Compound & Symmetry & System & Functional & Remark & Sr 3d binding energy minus that of strontium substituting for hafnium in charge state -2 [eV] & Initial-state contribution to the Sr 3d core-level shift relative to substitutional Sr on the Hf site in charge state -2 [eV] & Final-state relaxation contribution to the Sr 3d BE shift (reference: Sr on the Hf sublattice at charge -2) [eV] \\
\hline
HfZrO$_4$ & No. 7 & nitrogen–strontium defect pair (N$_\text{O}$–Sr$_\text{Hf}$), polar orthorhombic phase, Hf and Zr in alternate (001) planes, charge +1, on the O site with 2 Hf at 2.04 to 2.13 Å and 1 Zr at 2.17 Å, atom: Sr with 7 O at 2.27 to 2.81 Å and 1 N at 2.41 Å, part of the defect & r²SCAN ΔSCF & such values missed their lab check, which had only other elements & 1.21 & 1.23 & -0.02 \\